First-principles data

Formula & Symmetry & System & Theory & Result & measured \\
\hline
rhombohedral ScGaN$_2$ & R3m & on the lattice of GaAlN2 & GGA-PBEsol & minimum optical phonon frequency ω$_{min}$ at the Γ point (imaginary modes negative) 82.32 cm^-1 & - \\
GaAs & - & +2% biaxial strain in the (110) plane & GGA-PBEsol & minimum optical phonon frequency ω$_{min}$ at the Γ point (imaginary modes negative) 248.2 cm^-1 & - \\
Sc$_2$SnTe$_4$ & - & 2D sheet & PET-OMat-S (machine-learned potential) & minimum optical phonon frequency ω$_{min}$ at the Γ point (imaginary modes negative) 33.42 cm^-1 & - \\
tetragonal In$_2$KCP & P4mm & - & GGA-PBE & minimum optical phonon frequency ω$_{min}$ at the Γ point (imaginary modes negative) 58.82 cm^-1 & - \\
rhombohedral TiPbY$_2$O$_6$ & R32 & - & optB88-vdW & minimum optical phonon frequency ω$_{min}$ at the Γ point (imaginary modes negative) -282.0 cm^-1 & - \\
tetragonal CdZnS$_2$ & P4/mmm & - & GGA-PBEsol & minimum optical phonon frequency ω$_{min}$ at the Γ point (imaginary modes negative) -59.74 cm^-1 & - \\
cubic antiperovskite Ca$_3$SbN & - & +1% uniaxial strain along [110] & PET-OMat-S (machine-learned potential) & minimum optical phonon frequency ω$_{min}$ at the Γ point (imaginary modes negative) 99.09 cm^-1 & - \\
tetragonal AlBiLa$_2$O$_6$ & P4/mmm & - & PET-OMat-S (machine-learned potential) & minimum optical phonon frequency ω$_{min}$ at the Γ point (imaginary modes negative) -248.9 cm^-1 & - \\
hexagonal MoWTe$_4$ & P$\bar{6}$m2 & - & MACE-MPA-0+D3(BJ) (machine-learned potential) & minimum optical phonon frequency ω$_{min}$ at the Γ point (imaginary modes negative) 19.84 cm^-1 & - \\
Co2Pt2SiGe & P-6m2 & - & PET-OMat-S (machine-learned potential) & minimum optical phonon frequency ω$_{min}$ at the Γ point (imaginary modes negative) 41.40 cm^-1 & - \\
monoclinic B$_3$Ta$_3$N$_8$ & Pm & - & PET-OMat-S+D3(BJ) (machine-learned potential) & minimum optical phonon frequency ω$_{min}$ at the Γ point (imaginary modes negative) -135.5 cm^-1 & - \\
hexagonal BN & P6$_3$/mmc & -0.5% biaxial strain in the (0001) plane & rVV10 & minimum optical phonon frequency ω$_{min}$ at the Γ point (imaginary modes negative) 36.31 cm^-1 & - \\
trigonal Al$_3$Ga$_3$As$_5$Sb & P3m1 & -2% biaxial strain in the (0001) plane & GFN1-xTB (tight binding) & minimum optical phonon frequency ω$_{min}$ at the Γ point (imaginary modes negative) 20.34 cm^-1 & - \\
tetragonal Si$_3$C & P$\bar{4}$m2 & +3.6% biaxial strain in the (001) plane & Tersoff (force field) & minimum optical phonon frequency ω$_{min}$ at the Γ point (imaginary modes negative) 331.6 cm^-1 & - \\
rhombohedral Pb$_2$SSe & R$\bar{3}$m & +3% shear strain between [1-100] and [0001] & MACE-MPA-0 (machine-learned potential) & minimum optical phonon frequency ω$_{min}$ at the Γ point (imaginary modes negative) 15.13 cm^-1 & - \\
orthorhombic MgHg$_2$STe$_2$ & Imm2 & - & MACE-MPA-0 (machine-learned potential) & minimum optical phonon frequency ω$_{min}$ at the Γ point (imaginary modes negative) 17.41 cm^-1 & - \\
cubic PbGa$_2$ & Fd$\bar{3}$m & - & PET-OMat-S (machine-learned potential) & minimum optical phonon frequency ω$_{min}$ at the Γ point (imaginary modes negative) 29.20 cm^-1 & - \\
MoSeTe & - & 2D sheet & GGA-PBEsol & minimum optical phonon frequency ω$_{min}$ at the Γ point (imaginary modes negative) 137.6 cm^-1 & - \\
rhombohedral Sn$_3$S$_2$Se$_4$ & R3 & at 2 GPa & PBE+D3(BJ) & minimum optical phonon frequency ω$_{min}$ at the Γ point (imaginary modes negative) 61.79 cm^-1 & - \\
Pd2Pt3Ni3 & Pmmm & - & EAM (force field) & minimum optical phonon frequency ω$_{min}$ at the Γ point (imaginary modes negative) 86.78 cm^-1 & - \\
InAlPSb & R3m & - & GGA-PBEsol & minimum optical phonon frequency ω$_{min}$ at the Γ point (imaginary modes negative) 49.34 cm^-1 & - \\
cubic InAg$_4$Y & F$\bar{4}$3m & - & PET-OMat-S (machine-learned potential) & minimum optical phonon frequency ω$_{min}$ at the Γ point (imaginary modes negative) 37.45 cm^-1 & - \\
anatase-type ZrO$_2$ & - & +3% uniaxial strain along [001] & GGA-PBEsol & minimum optical phonon frequency ω$_{min}$ at the Γ point (imaginary modes negative) 115.2 cm^-1; ε$_∞$ (isotropic average) 4.468; static refractive index n(0) averaged over directions 2.114; birefringence (n$_e$ − n$_o$) -0.049 & unstrained ZrO2 (baddeleyite, P21/c): size of the birefringence 0.07 (greatest minus least index); unstrained ZrO2 (phase not stated): electronic permittivity 4.8 (from refractive index squared), refractive index 2.17 \\
A15 V$_3$Si & - & +0.5% biaxial strain in the (111) plane & r²SCAN & minimum optical phonon frequency ω$_{min}$ at the Γ point (imaginary modes negative) 95.95 cm^-1 & - \\